ωB97M-V//ωB97X-D3(BJ) predicts that the unimolecular decomposition of the isolated Pt(PF₃)₃ cation to Pt(PF₃)₂ + PF₃⁺ (remark: not checked against measurements) has a dissociation energy at 0 K of 4.36 eV.
ωB97M-V//ωB97X-D3(BJ) predicts that the gas-phase dissociation HfCl3(NEt2)⁻ → HfCl2(NEt2) + Cl⁻ (remark: not checked against measurements) has a dissociation energy at 0 K of 2.40 eV.
ωB97M-V//ωB97X-D3(BJ) gives Cl⁻ formation from gas-phase ZnCl(O₂CH)⁻ by neutral loss of Zn(O₂CH) (remark: not checked against measurements) a dissociation energy at 0 K of 1.79 eV.
ωB97M-V//ωB97X-D3(BJ) predicts that the dissociation of gaseous IrCl₂Br₂⁺ into IrClBr₂ and Cl⁺ (remark: not checked against measurements) has a dissociation energy at 0 K of 6.00 eV.
ωB97M-V//ωB97X-D3(BJ) gives the dissociation of PO(OH)⁻ into P(OH)⁻ and O in the gas phase (remark: not checked against measurements) a dissociation energy at 0 K of 6.84 eV.
ωB97M-V//ωB97X-D3(BJ) predicts that the gas-phase dissociation SiCl3(NH2)⁻ → SiCl3 + NH2⁻ (remark: not checked against measurements) has a dissociation energy at 0 K of 4.37 eV.
ωB97M-V//ωB97X-D3(BJ) predicts that the dissociation of SnFCl₂⁻ into SnFCl⁻ and Cl in the gas phase (remark: not checked against measurements) has a dissociation energy at 0 K of 4.48 eV.
ωB97M-V//ωB97X-D3(BJ) gives the gas-phase dissociation WF5(OiPr)⁺ → WF4(OiPr) + F⁺ (remark: not checked against measurements; the ion is at best metastable) a dissociation energy at 0 K of 11.71 eV.
ωB97M-V//ωB97X-D3(BJ) predicts that the gas-phase dissociation CH2=CMeCOOMe⁺ → CH3C(CH2)CO + OCH3⁺ (rearranged) (parent molecule: methyl methacrylate) (remark: not checked against measurements) has a dissociation energy at 0 K of 1.93 eV.
ωB97M-V//ωB97X-D3(BJ) gives the gas-phase dissociation SiPhCl3⁺ → SiPhCl2 + Cl⁺ (remark: not checked against measurements) a dissociation energy at 0 K of 8.55 eV.
ωB97M-V//ωB97X-D3(BJ) gives the gas-phase dissociation BFCl2⁻ → BCl2 + F⁻ (remark: not checked against measurements) a dissociation energy at 0 K of 3.92 eV.
ωB97M-V//ωB97X-D3(BJ) predicts that the gas-phase dissociation RhH(CO)4⁻ (rearranged) → Rh(CO)4⁻ + H (remark: not checked against measurements; far from the other functionals) has a dissociation energy at 0 K of 0.68 eV.
ωB97M-V//ωB97X-D3(BJ) predicts that the dissociation of gaseous PtF₆⁺ into PtF₅ and F⁺ (remark: not checked against measurements; far from the other functionals) has a dissociation energy at 0 K of 5.42 eV.
ωB97M-V//ωB97X-D3(BJ) gives the gas-phase dissociation TaCl5(PMe3)⁻ → TaCl4(PMe3) + Cl⁻ (remark: not checked against measurements) a dissociation energy at 0 K of 2.39 eV.
ωB97M-V//ωB97X-D3(BJ) gives the gas-phase dissociation NiCl2(PH3)⁻ → NiCl(PH3) + Cl⁻ (remark: not checked against measurements) a dissociation energy at 0 K of 1.79 eV.
ωB97M-V//ωB97X-D3(BJ) gives the gas-phase dissociation Te(SiMe3)2⁺ → Te(SiMe3) + SiMe3⁺ (remark: not checked against measurements) a dissociation energy at 0 K of 1.73 eV.